{"compound": "WC(10-10) (P-6m2) grown on Nb3Ge(110) (Pm-3n)", "method": "r2SCAN+rVV10", "work of separation [J/m2]": 4.79, "minimum interfacial distance [Å]": 2.01, "junction contact potential [eV]": 1.74}
{"compound": "MgF2(100) (P42/mnm) grown on NdOBr(001) (P4/nmm)", "method": "r2SCAN+rVV10", "work of separation [J/m2]": 0.149, "minimum interfacial distance [Å]": 2.97, "dipole-induced potential shift at the interface [eV]": -0.0713}